First-principles data

* the gas-phase addition MoOF4 + N2H4 → Mo(NH2NH)(OH)F4: ωB97X-D3(BJ) Hirshfeld charge on Mo in the product 0.97 e
* the gas-phase insertion MoO2Cl2 + SiH2 → MoO2(SiH2Cl)Cl: ωB97X-D3(BJ) (remark: a species has a lower, rearranged form) Hirshfeld charge on Mo in the product 0.78 e, Hirshfeld charge on Si in the product 0.21 e
* gas-phase oxidative addition Mo(CH2CHCH2)Cp(CO) + HCl → MoH(CH2CHCH2)CpCl(CO): ωB97X-D3(BJ) (remark: a species has a lower, rearranged form) Hirshfeld charge on Mo in the product 0.46 e
* gas-phase addition MoO2(acac)2 + NH3 → MoO(acac)2(NH2)(OH), acac: acetylacetonate: ωB97X-D3(BJ) Hirshfeld charge on Mo in the product 0.96 e
* gas-phase oxidative-addition pathway from MoCl4 + H2O to MoH(OH)Cl4: ωB97X-D3(BJ) Hirshfeld charge on Mo in the product 0.71 e
* addition reaction MoOCl3 + HCl → Mo(OH)Cl4 in the gas phase: ωB97X-D3(BJ) Hirshfeld charge on Mo in the product 0.74 e